Simulation summary

K2TaSCl5 (I4mm), on the lattice of Rb2TaSCl5 by N12 -> orientationally averaged electronic relative permittivity ε_r,∞ 3.047, long-wavelength index of refraction (isotropic average) 1.746, Δn (n_e − n_o) 0.065
Cd3Zn4Se7 (R3m) by r2SCAN -> minimum optical phonon frequency ω_min at the Γ point (imaginary modes negative) 21.17 cm⁻¹
MnAl5 (P-62m) by vdW-DF3-opt1 -> VRH shear modulus G 62.20 GPa, Young's modulus (Voigt–Reuss–Hill average) 158.6 GPa, elastic stiffness coefficient c11 210.5 GPa, elastic stiffness coefficient c12 94.18 GPa, elastic stiffness coefficient c13 57.88 GPa, elastic stiffness coefficient c33 215.6 GPa
Hf4SnC2As (P-6m2) by MACE-MPA-0 (machine-learned potential) -> VRH shear modulus G 93.91 GPa, Young's modulus (Voigt–Reuss–Hill average) 235.9 GPa, elastic stiffness coefficient c11 273.3 GPa, elastic stiffness coefficient c12 107.3 GPa, elastic stiffness coefficient c13 104.7 GPa, elastic stiffness coefficient c33 268.7 GPa
ScWN3 (Ama2) by r2SCAN+rVV10 (remark: doubtful: it includes the strain energy of another functional's geometry) -> ΔE_f -1.13 eV/atom
Hf2TiInC (P4/mmm) by LDA -> volume per atom 16.4 Å³/atom
KAsF4 (C2), +0.75% biaxial strain in the (001) plane by GW (G0W0@r2SCAN) -> calculated direct gap E_g,dir 8.603 eV
RhIn2 (Cmc21), +3% [001] uniaxial strain, lateral dimensions fixed by HSE06 -> calculated band gap E_g 0.00 eV
TiP-type zirconium monophosphide by r2SCAN -> calculated density 5.421 g/cm3, average nearest-neighbor distance 2.624 Å, cell length a 3.710 Å, unit cell dimension c 12.56 Å, mean Zr-site bond distance (CN = 6) 2.657 Å; vs measured: density 5.57 g/cm³ (β, X-ray), a = 3.684, c = 12.554 Å (β, TiP type, hexagonal)
CaZn5Te6 (P-31m) by AM05 -> mean density of states in a window of roughly ±0.4 eV centred on E_F 0.339 states/eV per atom, highest Γ-point phonon frequency of the simulation cell 225.0 cm⁻¹
GaAsS4 (I-4) by PBEsol (remark: without LO-TO splitting) -> ω_max(Γ) 400 cm⁻¹
HfAuGa (F-43m) by TM -> m_e* 0.34 m_e